Zn2Ag4Mg3 (No. 12) was studied in DFT (r2SCAN), where its imaginary part of the interband dielectric function at 3 eV equals 13 and its imaginary part of the interband dielectric function at 5 eV equals 2.3. ScCuCa2O3Se (No. 129) was studied in DFT (r2SCAN), where its average volume of calcium atoms by Bader partitioning equals 12.9 Å3, its average volume of copper atoms by Bader partitioning equals 13.7 Å3, its average volume of scandium atoms by Bader partitioning equals 8.2 Å3, its average volume of oxygen atoms by Bader partitioning equals 15.4 Å3 and its average volume of selenium atoms by Bader partitioning equals 26.7 Å3. Pt3CoLa4 (No. 25) was studied in DFT (r2SCAN), where its magnitude of the spin contribution to the cobalt magnetic moment in the presence of SOC equals 1.32 μ_B. Within r2SCAN+U, Fe3LaCa2O8 (No. 26) is found to have a magnetic moment of 0.00 μ_B/atom.